Simulation summary

When SnTiPbBaO6 [F-43m, cubic] is calculated with GGA-PBE (remark: doubtful: the cell and its end members may not have kept one structure), the enthalpy of mixing ΔH_mix from the Fm-3m end members Ba2TiSnO6 and Pb2TiSnO6 is -0.208 meV atom⁻¹.